| formula | symmetry | functional | remark | energy of formation [eV/atom] |
|---|---|---|---|---|
| GeSeTe | Pmm2 | r2SCAN+rVV10 | doubtful: it includes the strain energy of another functional's geometry | -0.10 |
| Ti<sub>3</sub>VMoC<sub>5</sub> | Cm | rMS-RPBEl | - | -0.65 |
| V<sub>2</sub>Pd | P4/nmm | PET-OMat-S (machine-learned potential) | - | -0.18 |
| Hf<sub>2</sub>TaSe<sub>3</sub>Te<sub>3</sub> | Cm | HSE06+D3(BJ) | doubtful: it includes the strain energy of another functional's geometry | -0.99 |